DFT results

Task: estimate the r2SCAN+rVV10 result for CoSi$_{2}$(111) with an Si-Co-Si surface trilayer, originally bare, with an adsorbed N density of 3.6 atoms nm⁻² (1.10 nm² cell) (remark: a rebuilt layer, which a real surface needn't reach; from a provisional projection; this coverage is unstable against its neighbours, or a lower structure was missed).
Answer: ⟨ICOHP⟩ of intact Si–Co back bonds, before modification, surface Si sites taking up 1 added N -1.95 eV and mean ICOHP of the intact Si–Co back bonds after modification, for surface Si bonded to 1 added N -1.65 eV